We ran PBEsol on HSE06 geometries on Hg substituting for Mg (HgMg) in rock-salt MgO (charge +2, spin 1, about Oh symmetry, nucleus: Mg with 6 O at 2.05 to 2.16 Å, 3.05 Å from the atom with the most spin, mean of 12 alike) (remark: the isotropic part lacks core polarization) and found that its ²⁵Mg isotropic hyperfine coupling constant is 0.54 MHz and its ²⁵Mg axial hyperfine parameter b (A∥ = a + 2b) is -0.06 MHz.